Simulation summary

formula & space group & case & theory & remark & result \\
\hline
Ca$_{4}$BiSe$_{2}$Cl & I4/mmm & - & DD-RSH-CAM & - & computed lowest direct band-gap energy E$_{dir}$ 2.177 eV \\
SrO2 & Pnma & +1% biaxial strain in the (010) plane & HSE06 & - & computed lowest direct band-gap energy E$_{dir}$ 4.791 eV \\
ordered Sc$_{0.5}$Ga$_{0.5}$YN$_{2}$ & Cmmm & - & PBEsol & - & computed lowest direct band-gap energy E$_{dir}$ 0.516 eV \\
C$_{6}$H$_{6}$N$_{2}$O$_{4}$S & Cc & - & revM06 & - & computed lowest direct band-gap energy E$_{dir}$ 5.733 eV \\
SnH2F2 & C2/c & - & GW (G0W0 from r²SCAN) & - & computed lowest direct band-gap energy E$_{dir}$ 8.517 eV \\
ordered Cd$_{0.4}$Hg$_{0.2}$Zn$_{0.4}$Te & I$\bar{4}$m2 & - & AM05 & - & computed lowest direct band-gap energy E$_{dir}$ 0.564 eV \\
Na$_{6}$H$_{4}$ClF & C2/m & - & evGW0@r²SCAN & - & computed lowest direct band-gap energy E$_{dir}$ 7.101 eV \\
ordered RbTe$_{0.75}$Se$_{0.25}$ & Pm & (001) plane strained biaxially by +3% & LDA & - & computed lowest direct band-gap energy E$_{dir}$ 0.924 eV \\
SnSiO$_{3}$ & Cmcm & - & r²SCAN+D3(BJ) & - & computed lowest direct band-gap energy E$_{dir}$ 0.260 eV \\
ordered GaP$_{0.5}$As$_{0.25}$Sb$_{0.25}$ & P3m1 & (0001) plane strained biaxially by -1.5% & r²SCAN & doubtful: the gap is so narrow that the bands may be crossed or inverted & computed lowest direct band-gap energy E$_{dir}$ 0.036 eV \\
Cu4ZrSnO6 & Cm & - & r²SCAN & - & computed lowest direct band-gap energy E$_{dir}$ 0.378 eV \\
Cu$_{2}$PbGeS$_{2}$Se$_{2}$ & C2 & - & HSE06 & - & computed lowest direct band-gap energy E$_{dir}$ 2.269 eV \\
ordered In$_{0.25}$Ga$_{0.375}$Al$_{0.375}$As & P3m1 & P3m1 atomic arrangement with 0% mixed pairs & HSE12s & - & computed lowest direct band-gap energy E$_{dir}$ 1.138 eV \\
Sb$_{3}$AlN$_{2}$As$_{2}$ & P3m1 & - & HSE06 & - & computed lowest direct band-gap energy E$_{dir}$ 0.509 eV; hole effective mass (harmonic mean over directions) 0.223 m_e \\
SbAlI$_{6}$ & C2/m & - & r²SCAN+rVV10 & - & computed lowest direct band-gap energy E$_{dir}$ 2.422 eV \\
ordered Cs$_{2}$Zn$_{0.5}$Cd$_{0.5}$SbH & Pm & ε = +1% along [001], all other strain components zero & PBEsol+D3(BJ) & - & computed lowest direct band-gap energy E$_{dir}$ 1.336 eV \\